formula  symmetry  method  remark  ΔH_mix relative to MgCN2 (R-3m) and BaCN2 (R-3m) [meV/atom]
BaMg3C4N8  R-3m, no. 166  WC  doubtful: it includes the strain energy of another functional's geometry  103.0